Simulation summary

ZnSnN2 (zinc tin nitride) in Pmc21 was studied in r2SCAN meta-GGA, where its crystal density equals 6.54 g/cm^3 and its energy relative to the most stable decomposition products equals -68 meV atom⁻¹.